Computed values

Q: What does r2SCAN+rVV10 give for the etch step *Mo + *F → MoF(g) (the Mo is an adatom, and takes F from the terrace) on Mo(110) with 0.9 F per nm² on its terrace (1.12 nm² cell) (remark: not checked against measurements)?
A: The energy change of the surface reaction up to the adsorbed products, without desorption is 0.19 eV and the ΔE<sub>reaction</sub> (product adsorbed, most stable form found) is -0.12 eV.

Task: estimate the optB88-vdW//r2SCAN+rVV10 result for the reaction [C2H5O]* + Hf(NMe2)4 → NMe2* + [C2H5O]Hf(NMe2)3 (Hf(NMe2)4 = tetrakis(dimethylamido)hafnium) at a full inhibitor layer of ethanol (bound by EtOH → C2H5O* + ½ H2; 5.7 per nm²), less one molecule per cell, on pristine Ru(0001) (1.57 nm² periodic slab model) (remark: not checked against measurements; the separated products may be too high).
Answer: reaction energy from the separated reactants to the separated products 0.05 eV

Task: estimate the rev-vdW-DF2 result for the reaction hfac* + CH3OH* → Hhfac* + CH3O* on Rh(111) (Hhfac: hexafluoroacetylacetone (enol), hfac: hexafluoroacetylacetonate) (remark: not checked against measurements).
Answer: ΔE of reaction with adsorbates at infinite separation -0.13 eV

Task: estimate the ωB97M-V//r2SCAN+rVV10 result for the reaction O-H* + AlMe2(OiPr) → O-AlMe(OiPr)* + CH4 (AlMe2(OiPr) = isopropoxodimethylaluminium) at a full inhibitor layer of acetic acid (bound by AcOH + OH* → C2H3O2* + H2O; 3.4 per nm²) on amorphous SiO2 with 4.1 OH per nm² (1.45 nm² cell) (remark: not checked against measurements; one patch of a glass that a learned potential made; the separated products may be too high; the slab has a lower form).
Answer: reaction energy from the separated reactants to the separated products -2.46 eV